Calculations on La2BaO4 (space group Fd-3m) with r²SCAN yield a hole eff. mass (directional harmonic avg.) of 1.340 m0.
With rev-vdW-DF2, we obtain for ZrBi2Au2O4Se2 (space group I4/mmm) a hole eff. mass (directional harmonic avg.) of 0.523 m0.
Calculations on C12H8AgN5O3 (space group C2) with rVV10 yield a hole eff. mass (directional harmonic avg.) of 3.625 m0.
Calculations on ordered Sn0.375Ge0.625Se (space group P1) with rev-vdW-DF2 yield a hole eff. mass (directional harmonic avg.) of 0.398 m0 and a ΔE relative to the Cm ordered structure (75% unlike pairs) of -0.214 meV atom⁻¹.
Calculations on C18H8N4O2 (space group C2/m) (pressure: 1.5 GPa) with rVV10 yield a hole eff. mass (directional harmonic avg.) of 1.726 m0.
With revTPSS, we obtain for SrGe3Te4 (space group Pm) a hole eff. mass (directional harmonic avg.) of 0.214 m0 and a median optical transition energy of 2.212 eV.
Calculations on BiCo2AsS2 (space group P21) (at the lattice parameters of Ir2BiAsS2) with r²SCAN yield a hole eff. mass (directional harmonic avg.) of 0.555 m0.
With PBEsol+U, we obtain for 3R-CuScO2 (remark: doubtful) a hole eff. mass (directional harmonic avg.) of 1.790 m0.
Calculations on monoclinic hafnium dioxide (space group P21/c) (applied [010]–[001] shear of +4.5%) with rSCAN (remark: doubtful) yield a hole eff. mass (directional harmonic avg.) of 2.556 m0.
Calculations on KFr3Br4 (space group Cmmm) (+3% strain along the [010] axis, no transverse cell relaxation) with r²SCAN (remark: doubtful) yield a hole eff. mass (directional harmonic avg.) of 1.448 m0.
With GGA-PBEsol, we obtain for Al3GaP4S12Se4 (space group P1) (+0.5% biaxial strain in the (001) plane) a hole eff. mass (directional harmonic avg.) of 0.789 m0, a strain energy of 0.135 meV atom⁻¹ and a mean in-plane normal stress in the tension-positive convention of 0.244 GPa.
Calculations on Hg3SnS4 (space group P-43m) with r²SCAN yield a hole eff. mass (directional harmonic avg.) of 0.918 m0, a single-crystal elastic constant C11 of 59.47 GPa, a single-crystal elastic constant C12 of 48.34 GPa and a single-crystal elastic constant C44 of -6.49 GPa.
Calculations on In2Se3S2 (space group Cm) with GGA-PBEsol (remark: doubtful) yield a hole eff. mass (directional harmonic avg.) of 0.649 m0.
With GGA-PBEsol, we obtain for ordered Cd0.6Zn0.4Te (space group I-4m2) a hole eff. mass (directional harmonic avg.) of 0.153 m0, a Hill shear modulus of 16.95 GPa, an aggregate Young's modulus Y (VRH) of 45.17 GPa, a single-crystal elastic constant C11 of 71.59 GPa and a single-crystal elastic constant C12 of 24.35 GPa.
Calculations on PbSnAlLiO6 (space group R3) with GGA-PBEsol (remark: doubtful) yield a hole eff. mass (directional harmonic avg.) of 2.072 m0.
With r²SCAN, we obtain for K2CaSe2 (space group P-3m1) ((10-10)-plane biaxial strain: -0.8%) (remark: doubtful) a hole eff. mass (directional harmonic avg.) of 2.552 m0.
Calculations on C4H4AlI3N2 (space group P-1) with HSE06+D3(BJ) (remark: doubtful) yield a hole eff. mass (directional harmonic avg.) of 2.102 m0.
Calculations on α-zinc pyrovanadate (space group C2/c) with vdW-DF-cx yield a hole eff. mass (directional harmonic avg.) of 2.010 m0.
With GGA-PBEsol, we obtain for GdNbO4 (space group I41/a) (remark: doubtful) a hole eff. mass (directional harmonic avg.) of 1.946 m0.
With AM05, we obtain for BaHfPb2O6 (space group F-43m) (remark: doubtful) a hole eff. mass (directional harmonic avg.) of 1.464 m0.
Calculations on MgPbIn2Cl6 (space group R-3) with r²SCAN yield a hole eff. mass (directional harmonic avg.) of 1.941 m0.
With TPSS, we obtain for SnC (space group P63mc) (-0.8% uniaxial strain along [11-20]) a hole eff. mass (directional harmonic avg.) of 0.178 m0.
Calculations on ordered PbCdS1.5Te0.5 (space group R3m) with GGA-PBEsol yield a hole eff. mass (directional harmonic avg.) of 0.852 m0.
Calculations on C10H24Cu2N4O8 (space group P-1) with HISS (remark: not the ground state; doubtful) yield a hole eff. mass (directional harmonic avg.) of 2.724 m0.
Calculations on PbMg5Se4Te2 (space group P3m1) with r²SCAN yield a hole eff. mass (directional harmonic avg.) of 0.554 m0.
Calculations on Pt3Ti3Ge2Si (space group Imm2) ((001)-plane biaxial strain: +1.6%) with r²SCAN yield a hole eff. mass (directional harmonic avg.) of 0.651 m0, a strain energy of 5.504 meV atom⁻¹ and a mean in-plane normal stress in the tension-positive convention of 3.258 GPa.
Calculations on NbBiCa2O6 (space group C2/m) ([010] axis strained uniaxially by -3%) with GGA-PBEsol yield a hole eff. mass (directional harmonic avg.) of 0.531 m0, a strain energy of 6.285 meV atom⁻¹ and a tension-positive uniaxial stress of -4.651 GPa.
Calculations on ordered Cs0.75Na0.25Se (space group Immm) with MS2 yield a hole eff. mass (directional harmonic avg.) of 1.235 m0.
Calculations on CsRb3P2Br10 (space group Pmm2) (at 1 GPa) with optB88-vdW yield a hole eff. mass (directional harmonic avg.) of 1.672 m0.
With r²SCAN, we obtain for ordered Mg0.4Cd0.2Zn0.4Se (space group I-4m2) ([100] axis strained uniaxially by +2.4%) a hole eff. mass (directional harmonic avg.) of 0.466 m0, a strain energy of 2.528 meV atom⁻¹ and a tension-positive uniaxial stress of 1.368 GPa.
With MS-PBEl, we obtain for MoSrTeO6 (space group P312) a hole eff. mass (directional harmonic avg.) of 1.500 m0.
Calculations on ordered CuCl0.5I0.25Br0.25 (space group I-4) with GGA-PBEsol yield a hole eff. mass (directional harmonic avg.) of 0.538 m0.